Calculated properties

a single Au adatom on W(211) by PBEsol => nearest-neighbor W distance at the saddle point of the minimum-barrier hop 2.70 angstrom, vertical distance above the clean surface's outermost atom at the saddle of the minimum-barrier hop 1.46 angstrom, Bader charge at the saddle point for the most favorable hop -0.58 e, adatom local spin magnetic moment, magnitude, by Hirshfeld analysis at the saddle of the minimum-barrier hop 0.00 Bohr magnetons
gaseous V(NtBu)H3, name: (tert-butylimido)trihydridovanadium by binary-encounter-Bethe (BEB) theory on G0W0 levels//ωB97X-D3(BJ) (remark: not checked against measurements) => total electron impact ionisation cross-section at 100 eV 18.3 Å², total electron impact ionisation cross-section at 200 eV 14.7 Å², total electron impact ionisation cross-section at 500 eV 8.67 Å², total electron impact ionisation cross-section at 1000 eV 5.27 Å²
Si₂H₆* → 2 SiH₃* step on Mo(110) bearing an adlayer of 1.7 (CH₃)₃CN/nm², A = 1.75 nm² by rev-vdW-DF2 (remark: not checked against measurements; an adsorbed state may be short-lived; only a state on top of the layer, and a chemisorbed one may have been missed; it may split as it lands) => surface reaction energy ΔE, each adsorbate in its own cell -4.21 eV
a free-standing (100) film of 6 cation layers cut from polar orthorhombic (Pca21) ZrO2, polar axis c, with 1 × (O replaced by NH) on each face per 26 Å² cell by LDA on r²SCAN+rVV10 geometries (remark: not checked against measurements; the bare film is only metastable) => E_sub per O replaced by NH (referenced to the clean slab, NH₃ consumed, H₂O formed, negative if favored) 1.012 eV
gas-phase DEA to Ge(iPr)Cl₃ giving GeCl₃⁻ + the isopropyl radical by CCSD(T)//ωB97X-D3(BJ) (remark: not checked against measurements) => 0 K thermochemical limit for the reaction -0.55 eV
a-GeS₂, reaction Ge-S + NH3 → Ge-NH2 + H-S of one molecule with one Ge-S bond, a single 2.42 Å bond, picked for its low product energy, between the attacked Ge (bound to 2 S) and the leaving S (bound to 2 Ge, bond angle 89°) by r²SCAN+rVV10 (remark: a learned potential made the glass; other bonds change too; includes a lasting rearrangement of the glass; the search may have missed a lower form) => zero-point energy correction to the reaction energy (relative to the free gas and the empty glass) 0.03 eV
dissociation of adsorbed SiHCl₃ into adsorbed SiHCl₂ and adsorbed Cl on Ni-terminated δ-Ni₂Si(100), axes ordered b < a < c, at a CO precoverage of 5.7 nm⁻², A = 1.05 nm² by RPBE//rev-vdW-DF2 (remark: the layer rearranges into a higher form than its reference, and a lower one may exist; it may split as it lands; the saddle has no imaginary mode on a rigid slab; the barrier may be too low, as DFT didn't follow the whole path; the reactant is unbound in this method, so this means little) => reaction barrier measured from the adsorbed reactant 0.67 eV
a single Rh adatom on Mg(0001) by RPBE (remark: the same calculation in r2SCAN+rVV10 missed its lab check on metal adatoms) => adsorption energy referenced to the isolated gas-phase atom (negative if bound) -4.023 eV
tantalum aluminum carbide (Ta₂AlC) in P6₃/mmc, fluorine trapped by the tantalum vacancy by r2SCAN (remark: not checked against measurements) => base-10 logarithm of the number of vacancies per host atom needed to bind half of the fluorine atoms at 100 °C -12.6, base-10 logarithm of the number of vacancies per host atom needed to bind half of the fluorine atoms at 400 °C -7.2, base-10 logarithm of the number of vacancies per host atom needed to bind half of the fluorine atoms at 800 °C -4.7
Al₂O₃(0001) (α phase, clean surface), Si atom (bonded to 2 H, and to O and Al of the surface) of intact adsorbed SiH2, coverage 0.73 × 10¹⁴ cm⁻² by r²SCAN on r²SCAN+rVV10 geometries (remark: at best metastable, as a reacted form is lower) => net Bader charge of the silicon atom in the ground state 1.45 e, Bader charge on Si in the core-hole state, including the charge of the hole 1.12 e, screening electrons gained by the adsorbate with the core hole (Bader count, which overstates charge transfer) 0.44
carbon (C) in Fd3̄m, substitutional Al paired with substitutional Mg, charge +1, spin 1, about C3v symmetry, nucleus: Al with 9 C at 1.78 to 2.11 Å and 1 Mg at 2.12 Å, part of the defect, 3.63 Å from the atom with the most spin by HSE06 (remark: the isotropic part lacks core polarization) => ²⁷Al principal hyperfine constant A_ii (smallest in magnitude) -4.88 MHz, aluminum-27 A-tensor principal value ranked second by magnitude -4.96 MHz, largest-magnitude principal value of the ²⁷Al hyperfine tensor -4.96 MHz
unsupported (110) slab of rutile TiO₂ (space group P42/mnm) containing 6 cation layers, (2×1) surface supercell, unpassivated, 2 Dy_Ti + 1 V_O per 38 Å², dopants in the top cation layer by r²SCAN+rVV10 (remark: not checked against measurements; includes a lasting rearrangement of the host) => mean change on doping in the bond vectors of cation layer 1, counted from the face near the dopants 1.11 angstrom, mean change on doping in the bond vectors of cation layer 2, counted from the face near the dopants 0.28 angstrom, mean change on doping in the bond vectors of cation layer 3, counted from the face near the dopants 0.10 angstrom, mean change on doping in the bond vectors of cation layer 4, counted from the face near the dopants 0.05 angstrom, mean change on doping in the bond vectors of cation layer 5, counted from the face near the dopants 0.03 angstrom, mean change on doping in the bond vectors of cation layer 6, counted from the face near the dopants 0.01 angstrom
amorphous indium gallium oxide with an atomic In:Ga ratio of 3:1, O atom (bonded to 2 In and 1 Ga; 3.47 Å from the defect) at an O vacancy holding one H (charge -1; as H on metal; the missing O was bonded to 4 In; nearest metals In at 1.7 Å, In at 2.3 Å, In at 2.4 Å, In at 2.7 Å and In at 3.2 Å) by LAK on r²SCAN geometries (remark: such values missed their lab check; a learned potential made the glass; it may ionize in a larger cell; metals trap two of the electrons, and in HSE06 such forms are almost never as stable as charge +1) => ¹⁷O quadrupole coupling constant (C_Q) 4.88 MHz
Cl_O defect in a-In-Ga-O (In/Ga = 1/5), average over sites by r2SCAN (remark: a learned potential made the glass; not checked against measurements; the sites that gave a value needn't be typical) => Fermi level, counted upwards from the conduction band minimum, at which the ion takes two electrons and parts into a neutral O vacancy and a distant ion (charge +1) 0.69 eV
rutile (titania), substitutional Ga on the Ti site paired with a H interstitial defect, charge -1, spin 1/2, about C1 symmetry, nucleus: O with 3 Ti at 1.86 to 2.04 Å, 2.04 Å from the atom with the most spin by HSE06 => ¹⁷O isotropic hyperfine coupling constant 5.91 MHz, electron–nuclear dipolar coupling constant T for ¹⁷O (A∥ = A_iso + 2T) -2.77 MHz, N↑ − N↓ in the atom's Voronoi cell 0.015 electrons, integrated s spin density inside the atomic PAW sphere -0.001 electrons, p contribution to the site's PAW-sphere spin magnetisation -0.008 electrons
(0001) face of bare cobalt, ordered monolayer of the thiol C6H5F9S (R-SH → RS* + ½ H2, R = 1H,1H,2H,2H-perfluorohexyl), coverage 3.17 molecules nm⁻², 1 per surface cell by BEEF-vdW on rev-vdW-DF2 geometries (remark: not checked against measurements) => monolayer formation energy per molecule from the uncoated substrate and the vapor (negative values favorable) -1.63 eV, surface work function prior to functionalisation 5.14 eV
polar orthorhombic (Pca21) HfO2 with Mg on 3.12% of the cation sites, compensating vacancies on 1.56% of the O sites and uncompensated vacancies on 3.12% of the O sites, stress-free, one quasi-random Hf31MgO61 cell by r2SCAN (remark: not checked against measurements) => average clamped static dielectric constant 21.6, ⟨ε_∞⟩ 4.96, static dielectric tensor component ε_11 at fixed strain, with 1 along the long axis a 19.1, static dielectric constant along b at fixed strain 23.0, clamped static relative permittivity along the polar axis c 22.7
gallium on the hafnium site near the interface of a-HfO₂ on a-In₃GaZn₂O₈, z = 2.0 Å into a-HfO₂ (z = 0 at interface 2), bonding neighbors: 7 O by HISS (remark: one site in one model; involves a charge at which the stack's own anions bond to each other; the same calculation in HSE06 missed its lab check) => thermodynamic transition level ε(+1/-1) relative to the valence band maximum of amorphous In₃GaZn₂O₈ 1.85 eV
monoclinic (P21/c) Hf0.25Zr0.75O2 with Ca on 6.25% of the cation sites and compensating vacancies on 3.12% of the O sites, stress-free, one quasi-random Zr23Hf7Ca2O62 cell by r2SCAN (remark: not checked against measurements) => ⟨ε_∞⟩ 4.65
β-Si3N4(0001) with 6.0 F and 6.0 NH per nm², Br atom (bonded to Hf; one of 4 alike) of intact adsorbed HfBr4, coverage 0.67 per nm² by r²SCAN ΔSCF on r²SCAN+rVV10 geometries (remark: its lab check passed, but had no case like this) => binding energy E_b of the bromine 3d5/2 level with respect to the vacuum level of the surface without adsorbates (calibrated to one measured line) 74.87 eV
layer of SiO₂ on top of Si₃N₄, N atom (bonded to 1 N at 1.51 Å and 2 Si at 1.72 to 1.82 Å; 2.6 Å from the defect's centre; 3.5 Å into the amorphous Si3N4 from the interface) at interstitial O (charge 0; 2.4 Å into the amorphous Si3N4 from the interface) in a stack by r²SCAN ΔSCF on HSE06 geometries (remark: atoms' shifts narrowly missed their lab check; one small model of the interface; atoms move off their sites) => N 1s core-electron binding energy shift (ΔCEBE), zeroed at the interior average of the amorphous Si₃N₄ film without the defect 1.25 eV
alpha-gallium(III) nitride, substitutional Fe on the Ga site paired with substitutional Li on the Ga site, charge -2, spin 5/2, about Cs symmetry, nucleus: Fe with 4 N at 1.88 to 2.02 Å, part of the defect and with the most spin by PBEsol on HSE06 geometries => N↑ − N↓ in the atom's Voronoi cell 3.796 electrons
amorphous In-Ga-Zn-O (In:Ga:Zn = 1:2:1), O atom (bonded to 1 In and 2 Ga; to 1 In, 2 Ga and 1 Zn without the defect; 2.56 Å from the defect) at an O vacancy holding one H (charge -1; as H on metal; the missing O was bonded to 2 In, 1 Ga and 1 Zn; nearest metals Zn at 1.9 Å, In at 2.3 Å, In at 2.3 Å, Ga at 2.5 Å and In at 3.4 Å) by LAK on r²SCAN geometries (remark: such values missed their lab check; a learned potential made the glass; it may ionize in a larger cell; metals trap two of the electrons, and in HSE06 such forms are almost never as stable as charge +1) => ¹⁷O quadrupole coupling constant (C_Q) 4.70 MHz
the reaction Si2Cl6* → 2 SiCl3* on Si-terminated TaSi2(10-12) precovered with 2.6 N(CH3)2 per nm², 1.53 nm² cell by harmonic transition-state theory on RPBE//rev-vdW-DF2 (remark: a lower path, on which other bonds change too, may exist; only an estimate, as no saddle converged; may be too fast, as any rise to the separated fragments isn't counted) => decadic logarithm of the reactive sticking coefficient at 300 °C in the absence of blocking by the layer -24.0